Na<sub>2</sub>BeSiO<sub>4</sub> [P2<sub>1</sub>/c, monoclinic] | r²SCAN | E<sub>form</sub> -2.68 eV atom⁻¹
AlSn16(BF4)7F28 [Cm] | r2SCAN+rVV10 | E<sub>form</sub> -2.76 eV atom⁻¹
Sr<sub>2</sub>CoRu<sub>3</sub>Si<sub>4</sub> [P-4m2, tetragonal] | r²SCAN | E<sub>form</sub> -0.65 eV atom⁻¹
TcAl<sub>4</sub> [Cm, monoclinic] | r²SCAN | E<sub>form</sub> -0.40 eV atom⁻¹
Gd<sub>2</sub>W<sub>4</sub>O<sub>15</sub> [P2<sub>1</sub>/c, monoclinic] | r2SCAN+rVV10 | E<sub>form</sub> -2.72 eV atom⁻¹
LiGeTe<sub>2</sub> [P-1, triclinic] | r2SCAN+rVV10 | E<sub>form</sub> -0.48 eV atom⁻¹
CeScO3 [Pnma] | r²SCAN | E<sub>form</sub> -3.79 eV atom⁻¹
CsHgScTe<sub>3</sub> [Cmcm, orthorhombic] | r²SCAN | E<sub>form</sub> -1.05 eV atom⁻¹